SrPtSi$_2$ in R$\bar{3}$m / DFT-r2SCAN / mean Bader basin volume (Sr): 19.2 Å³ / mean Bader basin volume (Pt): 26.4 Å³ / mean Bader basin volume (Si): 18.6 Å³
RhP in Pnma / DFT-r2SCAN / field gradient Vzz (Rh): -0.82 ×10²¹ V/m² / field gradient's asymmetry (Rh): 0.20 / field gradient Vzz (P): 4.38 ×10²¹ V/m² / field gradient's asymmetry (P): 0.92
Li$_2$InSn in Pmmn / DFT-r2SCAN / unscreened plasma energy of free electrons: 5.92 eV / least unscreened plasma energy over polarisations: 4.58 eV / lowest plasmon: 12.07 eV / plasmonic quality −ε1/ε2 at 633 nm: 0.60 / sunlight absorbed by an opaque piece: 29 % / daylight through a 10 nm film: 21 %
NiRh$_2$Pt in I4/mmm / DFT-r2SCAN / states at Fermi level with spin-orbit coupling: 1.21 per eV per atom / cohesive energy with spin-orbit coupling: 5.08 eV/atom
distrontium iridium tetroxide (Sr$_2$IrO$_4$) in I4/mmm / DFT-r2SCAN / states at the Fermi level: 0.30 per eV per atom
Ca$_2$MgZn$_3$ in P6$_3$/mmc / DFT-r2SCAN / states at the Fermi level: 0.52 per eV per atom
CrPSe3S in C2/m / r2SCAN+rVV10 / nearest neighbours (P–S): 2.10 Å / nearest neighbours (P–Se): 2.18 Å / nearest neighbours (Cr–S): 2.48 Å
La$_3$Cu$_2$AmO$_8$ in P4mm / r2SCAN+U / states at the Fermi level per eV per atom of its element (La 5d): 0.008 / states at the Fermi level per eV per atom of its element (La 4f): 0.007 / states at the Fermi level per eV per atom of its element (Cu 3d): 0.28 / states at the Fermi level per eV per atom of its element (Am 6d): 0.016 / states at the Fermi level per eV per atom of its element (Am 5f): 2.97 / states at the Fermi level per eV per atom of its element (O 2p): 0.087
Mn$_2$Co$_6$C in Fm$\bar{3}$m / DFT-r2SCAN / states at the Fermi level: 1.16 per eV per atom
Mn$_2$Pd$_8$S in Immm / DFT-r2SCAN / mean Bader charge (Mn): 0.96 e / mean Bader charge (Pd): -0.20 e / mean Bader charge (S): -0.32 e
Sm2ReO5 in P4/n / DFT-r2SCAN / hole mass (in the ab plane): 3.5 m_e / hole mass (along c): 1.8 m_e
ditungsten boride (W$_2$B) in I4/mcm / DFT-r2SCAN / field gradient Vzz (W): -14.2 ×10²¹ V/m² / field gradient's asymmetry (W): 0.91 / field gradient Vzz (B): 1.15 ×10²¹ V/m² / field gradient's asymmetry (B): 0.00 / quadrupole coupling size (B): 1.12 MHz / highest NQR line (B): 0.562 MHz